Simulation summary

According to DFT-PBE, Cu4AlGa3O8 in P-3m1 (+2.4% biaxial strain in the (0001) plane, other dimensions held) has a mean nearest-neighbour distance of 1.922 angstrom, a minimum distance from Ga to its nearest neighbors of 2.038 angstrom and a maximum first-shell bond length around gallium of 2.038 angstrom.
According to TPSS, Hf2CN in P2/m has a calculated bandgap of 0.00 eV.